zero-bias MIM junction of FE ZrO2(001) (Pca2_1) with Zr(0001) on both sides, hcp zirconium constrained to the film's in-plane cell, film 8 cationic layers thick, one domain, sharp interfaces, polarization defined against the cubic fluorite parent | LDA on r2SCAN+rVV10 geometries (remark: not checked against measurements; the electrode is strained by up to 6.2%; an electrode reconstructed) | out-of-plane electric field in the film (negative if it opposes the polarization): -0.7 MV/cm
Ge-I, H_{i}-Sb_{Ge} complex, most stable configuration of each charge state | DD-r2SCAN | relaxation volume (charge 0): 15.7 Å³ | slope of the formation energy with tensile biaxial strain in the (001) plane (charge 0): -94 meV/% | slope of the formation energy with tensile strain under uniaxial stress along [110] (charge 0, minimum over orientations): -57 meV/% | slope of the formation energy with tensile strain under uniaxial stress along [110] (charge 0, maximum over orientations): -35 meV/%
hexagonal La2O3 (P-3m1), Si_{La}-N_{O} complex, charge +3, spin 1/2, on the O site with 4 La at a mean 2.39 Å, about C1 symmetry, nucleus: O with 1 N at 1.36 Å and 4 La at 2.71 to 3.03 Å, 1.36 Å from the atom with the most spin | PBEsol on HSE06 geometries | isotropic ¹⁷O hyperfine coupling a: -12.7 MHz | axial ¹⁷O hyperfine coupling b (A∥ = a + 2b): -47.0 MHz | quadrupole coupling eQVzz/h of ¹⁷O: -10.6 MHz | net spin on the atom (in its Voronoi cell): 0.286 electrons
Si(100)-(2×1), with one Cl on each dimer atom, surface Si atom (bonded to Cl and 2 Si, and to F of the adsorbate; 1.9 Å below the adsorbate-free surface's top heavy atom; one of 2 alike) beside reacted SF4 (split into F2S (with no bond to the surface) and 2 × F (on Si)), coverage 0.85 per nm² | PBEsol ΔSCF on r2SCAN+rVV10 geometries (remark: its lab check passed, but had no case like this; other products may be lower) | core-level Si 2p3/2 binding energy (from the vacuum level of the adsorbate-free surface, calibrated to one measured line): 106.80 eV | core-level Si 2p3/2 binding-energy shift (relative to the substrate's own line): 1.79 eV
TiN(111) slab capped by a complete layer of NH in place of the next N plane, C atom (in C4H10AlO; bonded to H, O and 2 C) of the adsorbed product of the step N-H* + AlMe2(OiPr) → N-AlMe(OiPr)* + CH4, 1.08 nm⁻² coverage | PBEsol ΔSCF on r2SCAN+rVV10 geometries (remark: its lab check passed, but had no case like this; an idealized termination; the product may have lower forms; the hole is probably overscreened in this small cell) | core-level C 1s binding energy (from the Fermi level, calibrated to one measured line): 287.39 eV
the reaction Si3H8* → SiH3SiH2SiH2* + H* on Si-terminated IrSi(011) (axes b < a < c) precovered with 8.9 Cl per nm², 1.57 nm² cell | harmonic transition-state theory on r2SCAN+rVV10//rev-vdW-DF2 (remark: the same calculation in rev-vdW-DF2 missed its lab check on clean surfaces' barriers; the saddle has no imaginary mode on a rigid slab; any barrier to entering the layer is left out; DFT didn't follow the whole path) | log10 of the reaction probability per collision from the gas (300 °C, if the layer doesn't block it): -5.2
gaseous Si(SiH3)3, name: tris(silyl)silicon | binary-encounter-Bethe (BEB) theory on G0W0 levels//ωB97X-D3(BJ) (remark: not checked against measurements) | electron-impact ionization rate coefficient (Maxwellian electrons, kT = 2 eV): 8e-16 m³/s | electron-impact ionization rate coefficient (Maxwellian electrons, kT = 3 eV): 5.7e-15 m³/s | electron-impact ionization rate coefficient (Maxwellian electrons, kT = 5 eV): 3.4e-14 m³/s | electron-impact ionization rate coefficient (Maxwellian electrons, kT = 10 eV): 1.6e-13 m³/s
H2O2 oxidation of the Si–H bond of the Si model cluster Si(SiH3)3–H in water, one-step oxidation pathway at c_etchant = 1 M, model with 6 additional explicit H₂O | ωB97M-V/C-PCM//B3LYP-D4 (remark: this method missed its lab check) | Gibbs energy barrier at 25 °C (largest rise from the reactants or any minimum reached first): 152.0 kJ/mol | log10 of the Eyring rate per bond in s⁻¹ (25 °C, 1 mol/L of etchant): -13.8
HfZrO4 (Pc), H_{i}-C_{O} complex, O site, 2 Hf + 2 Zr neighbours at a mean 2.19 Å, net moment 1 μB at charge 0 and 0 μB at charge -1, metastable form at charge 0 | HSE (remark: one charge is never the lowest (negative U); the host also self-traps holes; from an extrapolated curve; such barriers missed their lab check, and real ones can be far lower) | classical capture barrier from the configuration-coordinate curves (hole capture at charge -1): 0.64 eV
single W atom adsorbed on a pseudomorphic Pd bilayer on Mo(110) | r2SCAN+rVV10 (remark: this method missed its lab check on metal adatoms; a lower site may have been missed; the adatom is metastable, as it's lower once it enters or rearranges the surface; the adatom is partly embedded, or the surface buckles under it; the added element's arrangement is assumed) | adsorption energy from the free atom (negative if bound): -5.938 eV
Hf (P63/mmc), bismuth diffusing by the vacancy mechanism, substitutional on the Hf site, paired with V_Hf | RPBE on r2SCAN geometries (remark: the same calculation in r2SCAN missed its lab check on differences between solutes) | activation energy of diffusion with equilibrium vacancies: 2.73 eV | activation energy of diffusion at a fixed vacancy concentration: 0.49 eV
non-crystalline In-Zn oxide of metal composition In:Zn = 1:3, Zn atom (bonded to 4 O; 2.48 Å from the defect) at interstitial H (charge +1; as a hydroxyl; nearest metals Zn at 2.4 Å, In at 2.5 Å, Zn at 2.5 Å, In at 2.6 Å and Zn at 3.0 Å) | r²SCAN (remark: not checked against measurements; a learned potential made the glass; without the cell's charged background, about 0.2 eV higher per unit of positive charge; with the core hole its sign may differ) | initial-state Zn 1s binding-energy shift (relative to its element's mean in the defect-free film): 0.28 eV | initial-state Zn 1s binding-energy shift (relative to the same atom without the defect): -0.04 eV
wurtzite AlN (P63mc), Ga on Al's site next to Ge on Al's site, charge 0, spin 1/2, about Cs symmetry, nucleus: Ga with 4 N at 1.93 to 1.98 Å, part of the defect, 3.21 Å from the atom with the most spin | HSE (remark: this charge is never the stable one; rough, as it's sensitive to the k-mesh; the isotropic part lacks core polarization) | principal ⁶⁹Ga hyperfine value (smallest in size): 0.04 MHz | principal ⁶⁹Ga hyperfine value (middle in size): -0.12 MHz | principal ⁶⁹Ga hyperfine value (largest in size): 0.72 MHz
zincblende GaSb, Ga_{Sb}, most stable configuration of each charge state | HSE (remark: the spin is unsure; a charge isn't stable at this strain; not checked against measurements) | transition level above the valence band top at +2% biaxial strain in the (001) plane in the most favourable orientation (0/-1): -0.072 eV
β-Si3N4(0001) functionalized with 6.0 NH2 and 6.0 NH per square nanometer, reaction N-H* + Nb(OEt)5 → N-Nb(OEt)4* + EtOH (first ligand exchange), simulation cell of area 1.50 nm² | RPBE//r2SCAN+rVV10 (remark: not checked against measurements) | adsorption energy before reaction (negative if bound): 0.88 eV | reaction energy (from the separated reactants to the separated products): 1.04 eV | reaction energy (from the separated reactants to the separated products, at the best site found): 0.99 eV | reaction energy (from the separated reactants to the adsorbed products, before desorption): 1.48 eV | desorption energy of the gaseous product: -0.44 eV
SiH2I(ads) on Mo3Si(110) with Si termination and a precoverage of 8.9 Si/nm², A = 1.35 nm² | r2SCAN+rVV10//rev-vdW-DF2 (remark: the same calculation in rev-vdW-DF2 missed its lab check on clean surfaces; an adsorbed state may be short-lived; the clean surface was searched harder than the layer) | change in adsorption energy from the clean surface (positive if weaker): 0.23 eV
non-crystalline Ga-Zn oxide of metal composition Ga:Zn = 2:1, O atom (bonded to 2 Ga and 1 Zn; to 2 Ga and 2 Zn without the defect; 2.56 Å from the defect) at interstitial H (charge -1; as a hydroxyl; nearest metals Ga at 2.5 Å, Zn at 2.5 Å, Zn at 2.5 Å, Zn at 2.6 Å and Ga at 2.7 Å) | r²SCAN (remark: not checked against measurements; a learned potential made the glass; metals trap two of the electrons; includes a lasting rearrangement of the glass; without the cell's charged background, about 0.2 eV higher per unit of positive charge; with the core hole its sign may differ) | initial-state O 1s binding-energy shift (relative to its element's mean in the defect-free film): -0.39 eV | initial-state O 1s binding-energy shift (relative to the same atom without the defect): -0.25 eV
Si–C bond cleavage by aqueous F⁻ in the low-k organosilicate cluster model Si(OH)3-CH3, 1 extra explicit H2O, 1 M etchant, associative mechanism | DLPNO-CCSD(T)/CBS//B3LYP-D4 plus ωB97M-V/SMD solvation (remark: this method missed its lab check; B3LYP-D4 and ωB97M-V disagree, so the saddle may be misplaced; with so few waters the barrier may be far off) | Gibbs energy barrier at 25 °C (largest rise from the reactants or any minimum reached first): 133.5 kJ/mol | log10 of the Eyring rate per bond in s⁻¹ (25 °C, 1 mol/L of etchant): -10.6
amorphous phase of Ta3N5, reaction Ta-N + HBr → Ta-Br + H-N of one molecule with one Ta-N bond, for a single typical 2.12 Å bond, target Ta 6-fold coordinated by N, leaving N 4-fold by Ta at 88°, 99° and 171° to the bond | PBE0-D3(BJ) on r2SCAN+rVV10 geometries (remark: the same calculation in r2SCAN+rVV10 missed its lab check on reaction energies; a learned potential made the glass; other bonds change too; the search is unsure in glasses with a metal) | reaction energy (from the free gas and the empty glass, negative if favourable): 1.54 eV
tetragonal (P42/nmc) ZrO2 with Y on 3.12% of the cation sites and Cl on 1.56% of the anion sites, stress-free, one quasi-random Zr31YO63Cl cell | r2SCAN+rVV10 (remark: the tetragonal cell is distorted, and is tetragonal only on average; the cell is held, and may deform if free) | effective polar phonon frequency: 203 cm-1
O_i near the a-ZrO2/a-Al2O3 interface, within amorphous Al2O3, 5.1 Å off interface 2, attached to 2 O in charge state q = +2, to 3 Al in charge state q = -2 | HISS (remark: one site in one model; the defect moves or rebonds away from this site; its depth differs with its charge; the same calculation in HSE06 missed its lab check) | effective correlation energy U (charge +1): -0.17 eV | effective correlation energy U (charge 0): 1.29 eV
N2H4 adsorbed on bare monoclinic HfO2(001), coverage 0.95 per nm², intact | r2SCAN+rVV10 (remark: the surface is metastable, as it has a lower form) | net Bader charge on the adsorbate: 0.12 e | vacuum level shift on adsorption: -1.27 eV
monoclinic ZrO2(010) slab contacted on both sides by TiN(001), with a surplus of 5.5 O atoms nm⁻², O atom (bonded to 3 Zr at 2.09 to 2.11 Å; 2.8 Å from the defect's centre; 4.7 Å into the monoclinic ZrO2(010) from the electrode's outer plane) at interstitial O (4.3 Å into the monoclinic ZrO2(010) from the electrode's outer plane) in a stack | LAK ΔSCF on r2SCAN geometries (remark: atoms' shifts narrowly missed their lab check; one small model of the interface; includes a wider rearrangement of the stack; the oxide's binding energies are probably too high) | core-level O 1s binding energy (from the Fermi level, calibrated to one measured line): 530.22 eV
bixbyite In2O3 (Ia-3), V_{O}-Mg_{In} complex, In site, CN = 6 (O), d_avg = 2.19 Å, M = 1 μB (q = +2), 0 μB (q = +1), metastable at q = +1 | r²SCAN (remark: one charge would lose its carrier to a band; depends on the cell's size; the host also self-traps holes; such barriers missed their lab check, and real ones can be far lower) | classical capture barrier from the configuration-coordinate curves (hole capture at charge +1): 0.29 eV